PBEsol run on Al₂AsBi (space group P3m1) finished: formation energy = -0.1 eV per atom
r²SCAN+rVV10 run on Mo3CrS4Se4 (space group P3m1) (remark: doubtful: it includes the strain energy of another functional's geometry) finished: formation energy = -0.8 eV per atom
SevenNet-0+D3(BJ) (machine-learned potential) run on MoSeTe (space group R3m) finished: formation energy = -0.5 eV per atom
SCAN run on Ti4Si3C (space group Fmmm) (remark: doubtful: it includes the strain energy of another functional's geometry) finished: formation energy = -0.2 eV per atom
PBEsol run on HgCs₂Cl₄ (space group P2₁) finished: formation energy = -1.5 eV per atom
PET-OMat-S (machine-learned potential) run on Fe₂PI (space group P-6m2) finished: formation energy = 0.1 eV per atom
MACE-MPA-0 (machine-learned potential) run on Hg₄MgS₅ (space group I-4m2) finished: formation energy = -0.4 eV per atom
PBEsol run on TiHfSr₂O₆ (space group Pmm2) finished: formation energy = -3.4 eV per atom